First-principles data

m-HfO2 (space group P21/c) with substitutional La at 6.25% of cation sites and F at 3.12% of anion sites, stress-free, one quasi-random Hf30La2O62F2 cell / GGA-PBEsol (remark: not checked against measurements) / mean optical permittivity 4.86
the reaction Ni(acac)2(g) + AlI3(g) + 5/2 H2(g) → NiAl(s) + 2 CH3CCC(CH3)O(g) + 2 H2O(g) + 3 HI(g), acac: acetylacetonate / r2SCAN+rVV10//rev-vdW-DF2 (remark: this method missed its lab check, putting depositions too far uphill) / electronic reaction energy 5.69 eV / reaction free energy with each gas at 1 bar (200 °C) 3.11 eV / reaction free energy with each gas at 1 bar (300 °C) 2.59 eV / reaction free energy with each gas at 1 bar (400 °C) 2.08 eV
F interstitial in low-density amorphous InGaZnO4 (5.53 g/cm³), at a site where it rests at charge -1 as a fluoride ion, with F bonded to In at 2.20 Å, In at 2.20 Å, Zn at 2.30 Å, Fermi level at the conduction band minimum, against ½F2 / HSE06 (relaxed in HSE06) (remark: a learned potential made the glass; not checked against measurements; one site in one model) / formation energy (charge -1) -3.23 eV
hydrolytic cleavage of the gallium–phosphorus bond of the GaP model compound Ga(OH)2(H2O)-PH2 by H3O⁺ in aqueous acid, 3 further explicit waters, etchant at 1 mol/L, hydrolysis / PBE0-D3(BJ)/SMD//B3LYP-D4 (remark: this method missed its lab check; the metal has fewer neighbors than in many solids, so may react far more easily than its film; the metal may hold too few waters; ωB97M-V's barriers on metals are below measured ones) / Gibbs energy barrier at 25 °C (largest rise from the reactants or any minimum reached first) 54.7 kJ/mol / log10 of the Eyring rate per bond in s⁻¹ (25 °C, 1 mol/L of etchant) 3.2
the second transition state in the aqueous cleavage of the B-O bond of B(OH)2-OSi(OH)3 (a cluster model of borosilicate glass) by HCl, 3 further explicit waters, etchant at 1 mol/L, its parts already together, associative path; at this point: H transfer / B3LYP-D4/C-PCM / B-O distance (bond to the leaving group) 1.519 Å / magnitude of the imaginary frequency 438 cm-1
dissociation step H2(a) → 2 H(a) over Mo(110) with a Cp ligand density of 1.7 nm⁻², 1.75 nm² cell / rev-vdW-DF2 / H-H distance in the transition state (breaking bond) 1.03 Å / magnitude of the transition state's imaginary frequency (rigid slab) 675 cm-1 / net Bader charge on the adsorbate in the transition state -0.34 e / zero-point correction to the forward barrier -0.07 eV
first intermediate in the aqueous cleavage of the Si-O bond of Si(OSiH3)2F-OSiH3 (a cluster model of SiO2) by HF with H3O⁺, 3 further explicit waters, etchant at 1 mol/L, its parts already together, associative path; at this point: adduct / ωB97M-V/SMD//B3LYP-D4 / Si-O Wiberg bond order (bond to the leaving group) 0.63 / intrinsic atomic orbital charge on the central Si 1.94 e / intrinsic atomic orbital charge on the leaving O -0.97 e
Mo interstitial within a freestanding 2H-MoSe2 monolayer / rev-vdW-DF2 (remark: the same atoms are lower as another defect; not checked against measurements) / binding energy of the free neutral atom to the sheet (positive if bound) 2.17 eV
pair of neutral Ni and Nb atoms in vacuum, lowest electronic state found, head-on collision, by centre-of-mass energy / scalar-relativistic ωB97M-V (remark: not checked against measurements) / distance of closest approach (at 1000 eV) 0.601 Å / distance of closest approach (at 3000 eV) 0.4214 Å
pair of neutral Se and Ir atoms in vacuum, lowest electronic state found, head-on collision, by centre-of-mass energy / scalar-relativistic r2SCAN (remark: not checked against measurements) / distance of closest approach (at 300 eV) 0.921 Å / distance of closest approach (at 1000 eV) 0.682 Å / distance of closest approach (at 3000 eV) 0.505 Å
pair of neutral Y and I atoms in vacuum, lowest electronic state found, relative to the separate atoms / scalar-relativistic PBE0 (remark: not checked against measurements) / interaction energy (1.4 Å apart) 60.38 eV / interaction energy (1.5 Å apart) 42.43 eV / interaction energy (1.6 Å apart) 29.12 eV / interaction energy (1.8 Å apart) 12.00 eV / interaction energy (2 Å apart) 3.331 eV / interaction energy (2.2 Å apart) -0.979 eV
greenockite (CdS), Sn substituting for Cd / r2SCAN+rVV10 with HSE06 band edges (remark: a charge may not be stable; such peaks were too low in GaN) / emission peak if radiative (hole capture at charge +1) 0.64 eV
(111)-oriented silicon in which every top surface atom carries one H atom, etch step (*Si)GeH2F + H2O(g) → *SiH + GeH2F(OH)(g) (H2O breaking the last Ge-Si back bond), 1.15 nm² cell / HSE06-D3(BJ)//r2SCAN+rVV10 with a ωB97M-V cluster correction (remark: not checked against measurements) / adsorption energy before reaction (negative if bound) -0.27 eV / reaction energy (from the separated reactants to the separated products) 0.16 eV / reaction energy (from the separated reactants to the adsorbed products, before desorption) -0.06 eV / desorption energy of the gaseous product 0.23 eV
atomic Cl adsorbed on Al-terminated θ-CuAl2(001) precovered with 4.1 CH3 per nm², 1.46 nm² cell / rev-vdW-DF2 (remark: this method missed its lab check on clean surfaces; the surface itself rearranges) / adsorption energy (negative if bound) -3.92 eV / change in adsorption energy from the clean surface (positive if weaker) -0.02 eV
amorphous 2:2:1 indium-gallium-zinc oxide, Ga atom (bonded to 5 O at 1.84 to 2.16 Å), defect-free, quenched sample 7 / r2SCAN with semicore states (remark: such values missed their lab check; a learned potential made the glass) / quadrupole coupling C_Q of ⁷¹Ga 14.2 MHz
(100)-oriented freestanding β-Ga2O3 (C2/m) film 4 cation layers thick, indexed on a 12.2 × 3.0 × 5.8 Å cell, bare / r2SCAN+rVV10 (remark: the same calculation in HSE06 missed its lab check; the k-mesh can miss a band edge) / ionisation energy (from the bulk band edge, mean of both faces) 7.35 eV
wurtzite AlN [No. 186], C substituting for Al, charge 0, spin 1/2, about Cs symmetry, nucleus: Al with 4 N at 1.87 to 2.00 Å, 3.08 Å from the atom with the most spin, mean of 2 alike / DD-PBE0 on HSE06 geometries (remark: the sign means little, as η is near 1) / quadrupole coupling eQVzz/h of ²⁷Al 5.35 MHz
gaseous Ni(CO)(PH3), name: carbonyl(phosphine)nickel / r2SCAN-D4//ωB97X-D3(BJ) (remark: not checked against measurements; the double hybrid and the other functionals disagree) / vertical ionization energy 7.34 eV / adiabatic ionization energy 7.25 eV
SnO2 (P42/mnm) doped on the O site at an atomic ratio F/(F+O) of 2.08% (1.1×10²¹ cm⁻³), periodic array of neutral dopants, at the undoped r2SCAN lattice, no spin-orbit coupling / LAK on r2SCAN geometries (remark: not checked against measurements) / number of free electrons per dopant 1
amorphous SiO2 with 4.1 OH per nm², reaction [C4H12NSi]* + Ru(dmbd)(CO)3 → [C4H12NSi]Ru(dmbd)(CO)2* + CO (Ru(dmbd)(CO)3 = tricarbonyl(2,3-dimethylbutadiene)ruthenium) at a full inhibitor layer of bis(dimethylamino)dimethylsilane (bound by SiMe2(NMe2)2 + H* → SiC4H12N* + C2H7N; 2.1 per nm²), less one molecule per cell,, 1.45 nm² cell, gas at 10 Pa / transition-state theory on ωB97M-V//r2SCAN+rVV10 (remark: not checked against measurements; a higher saddle may lie on the way; an unconfirmed saddle; one patch of a glass that a learned potential made; the reference layer relaxed to a lower form; the slab has a lower form; with estimated vibrations) / Arrhenius activation energy of the reaction from the adsorbed state (250 °C) 2.00 eV / log10 of the rate constant of the reaction from the adsorbed state in s⁻¹ (250 °C) -8.2 / log10 of the reverse rate constant in s⁻¹ (250 °C) 5.7 / log10 of the reaction probability per collision (250 °C) -20.4
TaSi2 [No. 180], 0.2 at.% excess Ta / r2SCAN + transition-state theory with r2SCAN vibrations (remark: this method missed its lab check on diffusion in compounds; a lower path may exist) / Arrhenius activation energy at 300 °C of the net-transport (not tracer) diffusivity of whole formula units (in the basal plane) 2.48 eV / log10 of the net-transport (not tracer) diffusivity of whole formula units in cm²/s at 100 °C (in the basal plane) -37.3 / log10 of the net-transport (not tracer) diffusivity of whole formula units in cm²/s at 300 °C (in the basal plane) -25.6 / log10 of the net-transport (not tracer) diffusivity of whole formula units in cm²/s at 400 °C (in the basal plane) -22.4 / prefactor of the net-transport (not tracer) diffusivity of whole formula units (in the basal plane) 0.0002 cm²/s / activation volume of the net-transport (not tracer) diffusivity of whole formula units (in the basal plane) 0.24 atomic volumes
SiClOC(CH3)(CHC(CH3)(O))_ad → acac_ad + SiCl_ad on CoSi2(111) (Si termination), acac: acetylacetonate / r2SCAN+rVV10//rev-vdW-DF2 (remark: the same calculation in rev-vdW-DF2 missed its lab check) / activation barrier from the adsorbed reactant 1.27 eV
the gas-phase reaction MnCp(CO)2(NH3) → MnCp(CO)2 + NH3 / CCSD(T)//PBE0-D3(BJ) (remark: a ground state's spin is unsure; a large T1 diagnostic) / bond dissociation enthalpy at 298 K 132.3 kJ/mol
hexagonal GaN, Ti interstitial, in its lowest form at each charge / DD-r2SCAN (remark: not checked against measurements) / lowest principal value of the elastic dipole (positive if it expands the crystal) (charge +2, Fermi level at the valence band top) 10.5 eV / middle principal value of the elastic dipole (positive if it expands the crystal) (charge +2, Fermi level at the valence band top) 22.7 eV / highest principal value of the elastic dipole (positive if it expands the crystal) (charge +2, Fermi level at the valence band top) 22.7 eV